Cd5STe6Zn2 (space group P1), neutral Va_Cd (site 4 of 5), 28-site supercell by r2SCAN → mean outward shift of the defect site's first shell of neighbours -0.252 Å, largest shift of a host atom 0.316 Å
I5Li2Mn (space group Cm), neutral Va_Li, 32-site supercell by r2SCAN → mean outward shift of the defect site's first shell of neighbours -0.004 Å, largest shift of a host atom 0.256 Å
elpasolite F6NaRb2V, neutral Va_Rb, 30-site supercell by PBEsol → mean outward shift of the defect site's first shell of neighbours 0.063 Å, largest shift of a host atom 0.123 Å
SrCaAuSi3 (space group Fmmm), neutral Ca-on-Sr antisite, 24-atom cell by r2SCAN → mean outward shift of the defect site's first shell of neighbours -0.028 Å, largest shift of a host atom 0.040 Å
C2N3Ta4W (space group Cm), neutral Va_N (site 2 of 3), 30-site supercell by r2SCAN → mean outward shift of the defect site's first shell of neighbours 0.022 Å, largest shift of a host atom 0.048 Å
O4PbSe (space group P2_1/c), neutral Va_Pb, 24-site supercell by HSE06 → mean outward shift of the defect site's first shell of neighbours 0.183 Å, largest shift of a host atom 0.789 Å
CdPb3Sn3Te7 (space group P1), neutral Te_Sn (site 3 of 3), 28-site supercell by r2SCAN → mean outward shift of the defect site's first shell of neighbours 0.070 Å, largest shift of a host atom 0.590 Å
AlAsIn3N3 (space group Pm), neutral In_Al, 32-site supercell by r2SCAN → mean outward shift of the defect site's first shell of neighbours 0.244 Å, largest shift of a host atom 0.591 Å
In5MgNi (space group P4/mmm), neutral Va_In (11-fold site), 28-site supercell by r2SCAN → mean outward shift of the defect site's first shell of neighbours -0.167 Å, largest shift of a host atom 1.456 Å
AlMgZr2 (space group P4/mmm), neutral Va_Al, 36-site supercell by r2SCAN → mean outward shift of the defect site's first shell of neighbours -0.035 Å, largest shift of a host atom 0.114 Å
Mg3Zr (space group P4/mmm), neutral Mg_Zr, 32-site supercell by r2SCAN → mean outward shift of the defect site's first shell of neighbours 0.004 Å, largest shift of a host atom 0.049 Å
P6Pd5PtSr4 (space group Immm), neutral Va_Pd (site 3 of 3), 32-site supercell by r2SCAN → mean outward shift of the defect site's first shell of neighbours 0.037 Å, largest shift of a host atom 0.103 Å
Cd2SSe (space group Pmmn), neutral S_Se, 32-site supercell by HSE06 → mean outward shift of the defect site's first shell of neighbours -0.055 Å, largest shift of a host atom 0.064 Å
Cu5Sn (space group F-43m), neutral Va_Cu (6-fold site), 24-site supercell by r2SCAN → mean outward shift of the defect site's first shell of neighbours -0.109 Å, largest shift of a host atom 0.172 Å
BaCu4Se3 (space group Cmcm), neutral Va_Ba, 32-site supercell by r2SCAN → mean outward shift of the defect site's first shell of neighbours -0.007 Å, largest shift of a host atom 0.150 Å
HgMgTe2 (space group R3m), neutral Hg_Te (next to 1 Hg and 3 Mg), 28-site supercell by r2SCAN → mean outward shift of the defect site's first shell of neighbours -0.053 Å, largest shift of a host atom 1.854 Å
Mg3SnZn2 (space group P4/mmm), neutral Va_Zn, 54-site supercell by r2SCAN → mean outward shift of the defect site's first shell of neighbours -0.018 Å, largest shift of a host atom 0.170 Å
Ni3Cu (space group C2/m), neutral Ni vacancy (next to 4 Cu and 8 Ni), 36-atom cell by r2SCAN → mean outward shift of the defect site's first shell of neighbours -0.025 Å, largest shift of a host atom 0.047 Å
Si5C (space group P2/m), neutral Si vacancy (site 5 of 5), 48-atom cell by r2SCAN → mean outward shift of the defect site's first shell of neighbours -0.543 Å, largest shift of a host atom 2.019 Å
BCCoLa (space group P4/nmm), neutral Va_B, 32-site supercell by r2SCAN → mean outward shift of the defect site's first shell of neighbours -2.175 Å, largest shift of a host atom 2.175 Å
Ag4Ca2Ga3Zn (space group P-4m2), neutral Va_Ca, 30-site supercell by r2SCAN → mean outward shift of the defect site's first shell of neighbours -0.002 Å, largest shift of a host atom 0.102 Å
AuLa2Si2Zn (space group P-6m2), neutral Va_La, 24-site supercell by r2SCAN → mean outward shift of the defect site's first shell of neighbours 0.025 Å, largest shift of a host atom 0.211 Å
Mn3SiTi2 (space group P6_3/mmc), neutral Va_Si, 36-site supercell by r2SCAN → mean outward shift of the defect site's first shell of neighbours -0.083 Å, largest shift of a host atom 0.092 Å
GeO4Ti (space group Pmc2_1), neutral Va_O (next to 2 Ge and 1 Ti), 24-site supercell by r2SCAN → mean outward shift of the defect site's first shell of neighbours 0.063 Å, largest shift of a host atom 0.747 Å